[r2SCAN with spin-orbit coupling] ordered Hg₀.₅Cd₀.₅Te [P4̄m2]: Eg (r2SCAN+SOC) = 0.09 eV
[r2SCAN with spin-orbit coupling] AlInAg₂Se₄ [I4̄]: Eg (r2SCAN+SOC) = 1.03 eV
[r2SCAN with spin-orbit coupling] WBi₁₄O₂₄ [P1]: Eg (r2SCAN+SOC) = 2.83 eV
[r2SCAN with spin-orbit coupling] CaMg2Bi2 [P-3m1]: Eg (r2SCAN+SOC) = 0.50 eV
[r2SCAN with spin-orbit coupling] SnMg₂GeP₄ [I4̄]: Eg (r2SCAN+SOC) = 1.87 eV